Computed values

low-density amorphous InGaZnO₄ (4.75 g/cm³), O atom (bonded to 1 In, 1 Ga and 1 Zn; 3.74 Å from the defect) at an O vacancy (charge 0; the missing O was bonded to 1 In and 3 Zn; nearest metals Zn at 1.6 Å, In at 1.6 Å, Zn at 2.3 Å, Zn at 3.0 Å and Zn at 3.1 Å) / LAK on r²SCAN geometries (remark: such values missed their lab check; a learned potential made the glass; includes a lasting rearrangement of the glass) / ¹⁷O C_Q: 4.56 MHz
bare, unpassivated (110) RuAl, surface Ru atom (bonded to 6 Al and 4 Ru, and to C and O of the adsorbate; 0.1 Å above the adsorbate-free surface's top heavy atom) beside intact adsorbed EtCOOH, adsorbed at a surface density of 1.00 × 10¹⁴ per cm² / PBEsol ΔSCF on r²SCAN+rVV10 geometries (remark: its lab check passed, but had no case like this; its calibration, in a metal, may not carry over) / EB(Ru 3d5/2) (EF = 0, calibrated to one experimental line): 279.14 eV
gas-phase reaction Mo(NtBu)2F2 → Mo(NtBu)2F + F / a collision-limit estimate on CCSD(T)//PBE0-D3(BJ) (remark: not checked against measurements) / maximum possible log10 k∞ at 200 °C, k∞ in s⁻¹: -39.3 / maximum possible log10 k∞ at 300 °C, k∞ in s⁻¹: -29.3 / maximum possible log10 k∞ at 400 °C, k∞ in s⁻¹: -22.3
one V atom on free-standing pristine monolayer InSe, where it lands, in a periodic sheet of 64 atoms / HSE06+rVV10 on r²SCAN+rVV10 geometries (remark: the spin state depends on the k-mesh) / highest occupied level relative to vacuum on the atom side: -4.06 eV / lowest unoccupied molecular orbital (LUMO) energy with respect to the vacuum on the atom's side of the sheet: -3.85 eV
ligand exchange [Ni(H₂O)₆]²⁺ + C₂H₄NO₂⁻ ⇄ [Ni(C₂H₄NO₂)(H₂O)₄]⁺ + 2 H₂O in aqueous medium, ligand, in any protonation state: acetohydroxamate / PBE0-D3(BJ)/SMD//B3LYP-D4 with 12 explicit outer waters (remark: the same calculation in ωB97M-V/SMD missed its lab check; the method's mean absolute error on like measurements is 2.2 log units) / log10 of the stability constant at 25 °C: 10.0
zinc blende Ge₀.₅Si₀.₅, lanthanum at the silicon position (La(Si)), chemical potentials referenced to the elemental phases / HSE06 hybrid DFT (remark: not converged with the cell's size; a hybrid suits this metal reservoir poorly; not checked against measurements) / formation energy at the VBM for charge state +1: 1.63 eV / formation energy at the VBM for charge state 0: 2.10 eV
TaCl₅·(CH₃)₂NNH₂ adduct preceding gas-phase protolysis to Ta(CH₃N(CH₃)NH)Cl₄ and HCl, singlet state / ωB97X-D3(BJ) / relative entropy at 298 K and 1 bar (vs. separated reactants): -172.9 J/(mol K) / q_Hirshfeld (first reactant fragment): -0.24 e
rs-ZnO with 8.33 cation% Be, fully relaxed Zn₄₄Be₄O₄₈ supercell, one special quasi-random structure / r²SCAN+rVV10 (remark: not checked against measurements) / a-axis length: 4.245 angstrom
aqueous cleavage of the Si-Si bond of SiF-Si under the dimer of a nine-atom cage cut from Si(100) and capped with H (a cluster model of silicon) by F⁻, with 3 extra explicit water molecules and 1 M etchant, via an associative route / r²SCAN-D4/SMD//B3LYP-D4 (remark: this method missed its lab check; in ωB97M-V/SMD it lies below a neighboring minimum, so is no barrier from that side) / ΔG_TS1 relative to the sum of the isolated reactants (Si–F bond making, T = 25 °C): 24.9 kJ mol⁻¹
Mo self-diffusion along the coincidence interface of Mo(001) with TiN(001), 8:9 coincidence cell, rotation angle 45°, TiN strained by -0.7% and -0.7% / RPBE (remark: the same calculation in r2SCAN missed its lab check; an idealized interface) / Q ∥ [010] (incl. any defect formation): 1.94 eV / Q ∥ [1̄00] (incl. any defect formation): 1.94 eV / minimum activation energy over directions, referenced to bulk diffusion: -2.01 eV
(111)-oriented silicon passivated with one hydrogen atom on each topmost atom, ordered monolayer of the alkyne C20H38 (Si-H* + R-C≡CH → Si-CH=CHR*, R = octadecyl), molecules packed at 3.13 per nm², 2 to a cell / r²SCAN+rVV10 on rev-vdW-DF2 geometries (remark: not checked against measurements) / energy change per molecule on reaction of the gas with the uncoated surface (negative if energy is released): -3.50 eV
O adsorbed on clean W(110), coverage 14.2 nm⁻², 0.85 nm² slab cell / r²SCAN+rVV10 (remark: from a provisional projection) / ⟨ICOHP⟩ of O–W bonds, added O bound to 3 W: -4.10 eV / ICOBI-derived mean bond order of O–W bonds formed by added O having 3 W in the first coordination shell: 0.51